When Sb replacing Si (SbSi) in low quartz (silica) (with the pure elements as reservoirs) is calculated with r2SCAN with HSE06 band edges (remark: not converged with the cell's size; not checked against measurements), the formation energy with the Fermi level at midgap is 7.01 eV and the lowest-formation-energy charge state at midgap is 0.00 e.